Calculated properties

According to PBEsol on r2SCAN+rVV10 geometries, a free-standing HfO₂ slab (parent phase: tetragonal P42/nmc, orientation: (110), cation layers: 6) (indexed with a = 3.6 Å, b = 3.6 Å, c = 5.2 Å, coverage of 1 H₂O per 26 Å² on each surface) (remark: not checked against measurements; it may have no barrier to the lower form; sensitive to the arrangement of H; only metastable) has a magnitude of the vacuum potential step across the slab of 0.03 eV.
At the LDA on r2SCAN+rVV10 geometries level, an isolated slab with 8 metal-atom layers built from bulk P21/c ZrO₂ in the (011) orientation (1 O replaced by NH on each surface per 38 Å² cell) (remark: not checked against measurements; sensitive to the arrangement of H) shows a magnitude of the vacuum potential step across the slab of 0.00 eV.
At the r2SCAN on r2SCAN+rVV10 geometries level, an isolated slab with 8 metal-atom layers built from bulk P21/c Hf₀.₅Zr₀.₅O₂ in the (111) orientation (Hf planes alternating with Zr planes, H₂O coverage: 4 per 49 Å² cell on each face) (remark: not checked against measurements; sensitive to the arrangement of H) shows a magnitude of the vacuum potential step across the slab of 0.13 eV.
According to r2SCAN+rVV10, a substrate-free ultrathin film of anatase-type TiO₂ (parent space group I41/amd, (112) orientation, 6 cation layers) (double-sided HCl adsorption, 1 per side per 29 Å² cell) (remark: not checked against measurements; sensitive to the arrangement of H) has a magnitude of the vacuum potential step across the slab of 0.01 eV and a shift in bulk-based ionization potential from the bare-slab value (averaged over both surfaces) of 0.55 eV.